DFT results

HISS gives kagome V3KSb5 a density of states within about 0.4 eV of the Fermi level of 0.425 states/eV per atom.
optPBE-vdW gives a substitutional carbon impurity at the nitrogen site (site 1 of 3) in Nb2HfN3 in P-6m2 (1 in 24) a density of states within about 0.4 eV of the Fermi level of 0.293 states/eV per atom.
PBEsol gives Ga3CoY4 in Pmm2 a density of states within about 0.4 eV of the Fermi level of 0.961 states/eV per atom.
HSE06 gives a neutral Pt-on-Ge antisite (site 2 of 3) in Ca2NbPt3Ge4 in P-4m2 (30-atom cell) a density of states within about 0.4 eV of the Fermi level of 0.402 states/eV per atom.